Simulation summary

At the DFT (r2SCAN) level, RbLi2Au4 (P4/mmm) shows a density of 9.90 g/cm³, an energy above competing phases of 47 meV/atom, a cohesive energy of 2.91 eV/atom and a states at Fermi level of 0.22 per eV per atom.